DFT results

When an added Ni atom in a-ZnSnO3 (charge +2, mean over cells) is calculated with PBEsol on r2SCAN geometries (remark: not checked against measurements; a learned potential made the glass; a lower path may be missing), the Em (10 Å, from lowest-energy site) is 1.71 eV.
When an extra Ir atom in organosilicate glass (SiCOH) whose bridges are one-quarter CH2 (charge 0, mean over cells) is calculated with r2SCAN+rVV10 on r2SCAN geometries (remark: not checked against measurements; the glass is a bond-switching model; a saddle is unconfirmed; a lower path may be missing), the Em (10 Å, from lowest-energy site) is 3.30 eV.
We ran PBEsol on r2SCAN geometries on Ag dissolved interstitially in amorphous silicon nitride SiN:H with 20% H (charge 0, mean over cells) (remark: not checked against measurements; the glass is a bond-switching model; charge or spin leaves the guest in some cells; the glass settles at the lowest site, which raises the barrier) and found that its Em (10 Å, from lowest-energy site) is 1.70 eV.
We ran PBEsol on r2SCAN geometries on an added Ni atom in a-In2O3 (charge +2, mean over cells) (remark: not checked against measurements; a learned potential made the glass; an electronic state is unsure; charge or spin leaves the guest in some cells) and found that its Em (10 Å, from lowest-energy site) is 2.47 eV.